Computed values

When Ta substituting for Os in Li2OsCl6 (R-3) (1 in 4) is calculated with HSE06+D3(BJ), the density of states within about 0.4 eV of the Fermi level is 0.113 states/eV per atom, the spin polarisation near the Fermi level is -96.71 %, the net spin moment of the cell is 5 μB and the largest spin moment on one atom is 1.195 μB.

When the (110) facet of Sr2Pd3 intermetallic (Cmce) (7.2 Å film) is calculated with DFT (r2SCAN), the work function is 3.2 eV.